Crystal & System & Functional & Remark & Result \\
\hline
hydrogen interstitial (H_i) in a-In-Ga-Zn-O with In:Ga:Zn = 3:2:1 & - & HISS + transition-state theory with r2SCAN prefactors & a learned potential made the glass; the activation energy is too high, to judge by measurements & standard deviation over samples of E$_{a}$ for defect diffusion, charge state +1, T from 100 to 400 °C 0.21 eV \\
single gas-phase pair of neutral Y atoms & lowest state found, referenced to the free atoms & scalar-relativistic LDA & not checked against measurements & interatomic potential at 1.3 Å 57.61 eV; interatomic potential at 1.4 Å 37.83 eV; interatomic potential at 1.5 Å 24.61 eV; interatomic potential at 1.6 Å 15.70 eV; interatomic potential at 1.8 Å 5.415 eV; interatomic potential at 2 Å 0.721 eV \\
Si(001)/SiO$_{2}$ interface & Si dangling bond (backed by three Si, a model of the Pb1 centre) near the interface, 0.6 Å into the Si from interface 2, total charge 0, reaction: Si-H + HF → Si-F + H2 & HSE06 + transition-state theory with a kT/h prefactor & one path at one site in one model; not checked against measurements & log10 k$_{f}$ (k$_{f}$ in s⁻¹, ZPE-corrected) at 125 °C -6.0; log10 k$_{f}$ (k$_{f}$ in s⁻¹, ZPE-corrected) at 400 °C 1.9 \\
short-circuited Cu(111)/wurtzite AlN(0001)/Cu(111) capacitor & single-domain film of 8 cation layers, abrupt interfaces, fcc-Cu coherently strained to the film & PBEsol with a finer k-mesh on r2SCAN+rVV10 geometries & the same calculation in r2SCAN+rVV10 missed its lab check; includes any change in the interface's bonding & switching-induced shift of the electron injection barrier (P away from minus toward the electrode) 0.40 eV \\
β-Si3N4(0001) with 6.0 NH2 and 6.0 NH per nm² & etch step (*N)ZrF3 + HF(g) → *NH + ZrF4(g) (HF breaking the last Zr-N back bond; once the site has reacted with 2 HF; Zr in place of the reacting Si atom; the site also has a dative bond to *NH2), 1.50 nm² cell & RPBE//r2SCAN+rVV10 & not checked against measurements; a lower adsorbed state, with the proton already passed, may exist & energy of adsorption before reaction (negative = favourable) -0.35 eV \\
MeSH adsorbed on bare C54-TiSi2(001) & molecular adsorbate, areal density 0.64 nm⁻² & RPBE & the thin slab distorts; the surface is metastable, as it has a lower form & shortest adsorbate–surface S–Ti distance 2.64 Å \\
gaseous MoCl4(NMe3) & name: tetrachloro(trimethylamine)molybdenum & ωB97M-V//ωB97X-D3(BJ) & not checked against measurements & adiabatic ionization energy 8.34 eV \\
SO$_{2}$ adsorbate on a bare m-ZrO$_{2}$(-111) slab & molecular adsorbate, areal density 0.75 nm⁻² & RPBE-D3//r2SCAN+rVV10 & not checked against measurements & E$_{ads}$ (negative for stable adsorption) -1.46 eV \\